{"formula": "rhombohedral CuZnNI", "sg": "R3m", "xc": "PBE", "average volume per atom [Å3/atom]": 18}